Computed values

Within PBEsol, Au4ErRe [#216] (in the ErRePt4 lattice) is found to have a net magnetic moment μ of 0.5 μB per atom.

Within PBEsol, MnPPt [#216] is found to have a net magnetic moment μ of 1.3 μB per atom.

Ba3NiO4F [I4/mcm] was studied in PBE+U, where its net magnetic moment μ equals 0.0 μB per atom.

F6K3Ni [#2] was studied in PBE+U, where its net magnetic moment μ equals 0.3 μB per atom.

Within PBE, FMnO5ScSr2 [#47] (in the Sr2GaMnO5F lattice) is found to have a net magnetic moment μ of 0.3 μB per atom.

Ca2FeO6Sn [#123] (in the Sr2FeSnO6 lattice) was studied in PBEsol, where its net magnetic moment μ equals 0.3 μB per atom.

Within HSE06, CuNi2O3 [#12] (remark: doubtful) is found to have a net magnetic moment μ of 0.0 μB per atom.

Within PBE, Cu2SiO4 [I41/amd] (+1.5% uniaxial strain along [001]) is found to have a net magnetic moment μ of 0.3 μB per atom.

CrNa2O5Si [#59] was studied in r²SCAN, where its net magnetic moment μ equals 0.2 μB per atom.

Within PBE+U, orthorhombic BiCrO3 is found to have a net magnetic moment μ of 0.0 μB per atom. Experimentally, BiCrO3 (C2/c) has a saturation moment per atom of 0.01 μB (in a saturating field, approximate weak net moment of antiferromagnet, below 120 K).

face-centered cubic Ni was studied in r²SCAN, where its net magnetic moment μ equals 0.7 μB per atom. In the lab, it shows a saturation moment per atom of 0.606 μB (at absolute zero).

Within r²SCAN, B27 BFe ((001)-plane biaxial strain: +2%, cell clamped out of plane) is found to have a net magnetic moment μ of 1.0 μB per atom. Experimentally, unstrained BFe (Pnma) has a saturation moment per atom of 0.56 μB (extrapolated to 0 K).

Within LDA, AlAsFeMn [#4] (under uniaxial strain of +1% in the [100] direction) is found to have a net magnetic moment μ of 0.7 μB per atom.

Within LDA, MnPS3 [#12] (+0.8% equibiaxial strain in (001)) is found to have a net magnetic moment μ of 0.0 μB per atom.

Within PBE, Lu2ScTiO6 [I4/m] is found to have a net magnetic moment μ of 0.1 μB per atom.

LiMnNbO4 [Imma] was studied in r²SCAN (remark: not the ground state), where its net magnetic moment μ equals 0.7 μB per atom.